First-principles data

Calculations on the (111) surface of CmO2 (space group Fm-3m, cubic) (9.3 Å film) with r²SCAN yield a largest local magnetic moment (spin contribution) of 5.968 μB.
With GGA-PBEsol, we obtain for the neutral point defect Cd_i in HgCd2Te3 (space group C2, monoclinic) (24-atom cell, from the pure elements) a ΔEf of 0.86 eV.